Calculated properties

| Compound | Space group | System | Method | Remark | Result |
|---|---|---|---|---|---|
| Pb3CaTe4 | Cmmm | - | evGW0@r2SCAN | - | calculated band gap 1.29 eV |
| Sc6AlGaSi4 | C2/m | - | vdW-DF3-opt2 | - | E_f -0.72 eV per atom |
| caesium dichloroiodide | P63/mmc | - | HSE06+BSE | - | electron–hole binding energy of the lowest direct excitonic state 2.936 eV |
| MoRu3RhAl3 | Amm2 | - | DFT (PBEsol) | without LO-TO splitting | top zone-centre optical mode 346 cm⁻¹ |
| Na2AlGaS4 | I-42m | - | WC | doubtful | mh* (harmonic average over directions) 0.756 m_0 |
| HfSH2 | I4mm | on the lattice of HfSeH2 | hybrid DFT (HSE06) | - | calculated band gap 1.33 eV |
| Te2O2I7F | P1 | - | rVV10 | - | lowest q = 0 optical phonon frequency ν_opt (minus sign if imaginary) 12.35 cm⁻¹ |
| CaCdCu4O6 | Pmm2 | - | optB88-vdW | - | average DOS within approximately ±0.4 eV of the Fermi level 0.311 states/eV per atom; ΔE_mix vs. Pmmn CaCu2O3 and Pmmn CdCu2O3 1.383 meV atom⁻¹ |